First-principles data

Ta3W2C5 (No. 71) ((001) biaxial strain, ε_∥ = +1%, ε_⊥ = 0) was studied in MACE-MPA-0 (machine-learned potential), where its energy relative to the unstrained structure equals 5.732 meV atom⁻¹ and its direction-averaged in-plane stress σ_ip (positive for tension) equals 8.192 GPa.
Within MACE-MPA-0 (machine-learned potential), Pb2SiSe4 (No. 14) (+3% strain along the [001] axis, no transverse cell relaxation) is found to have an energy relative to the unstrained structure of 2.081 meV atom⁻¹ and a stress along the uniaxial loading direction (positive for tension) of 0.676 GPa.
GeSi5 (No. 51) (under uniaxial strain of -2.4% in the [010] direction) was studied in Tersoff (force field), where its energy relative to the unstrained structure equals 5.161 meV atom⁻¹ and its stress along the uniaxial loading direction (positive for tension) equals -3.307 GPa.
Within PBEsol, In7NP3As3 (No. 44) (biaxial ε_∥ = -0.75%, (001) plane) is found to have an energy relative to the unstrained structure of 0.807 meV atom⁻¹ and a direction-averaged in-plane stress σ_ip (positive for tension) of -0.656 GPa.